Compound	Symmetry	Method	Incompressibility [GPa]
La2Sc2In2O	I4/mmm	r²SCAN	62
ZrV2Ga4	I4/mmm	r²SCAN	125
ScNiCuSn	F-43m	r²SCAN	127
Sr2SmNbO6	P21/c	r²SCAN	143